First-principles data

1. HCl adsorbed on α-cristobalite SiO2(101) with 4.9 Cl per nm², coverage 0.61 per nm², intact: r²SCAN+rVV10 deformation energy of the surface 0.03 eV, deformation energy of the adsorbate 0.00 eV, interaction energy of the deformed adsorbate and surface -0.22 eV, nonlocal dispersion term of the adsorption energy -0.13 eV, zero-point energy change on adsorption 0.03 eV, highest harmonic wavenumber of the adsorbate 2857 cm-1
2. pristine surface of amorphous InGaZnO$_{4}$, C atom (bonded to H, O and 2 C) of intact adsorbed iPrOH, θ = 0.86 nm⁻²: r²SCAN ΔSCF on r²SCAN+rVV10 geometries (remark: not checked against measurements; one small patch, and a learned potential made the glass) core-level C 1s binding-energy shift (relative to C bonded to H, O and 2 C in gaseous iPrOH) 0.36 eV, initial-state part of the C 1s shift (relative to C bonded to H, O and 2 C in gaseous iPrOH) 1.52 eV, final-state (screening) part of the C 1s shift (relative to C bonded to H, O and 2 C in gaseous iPrOH) -1.16 eV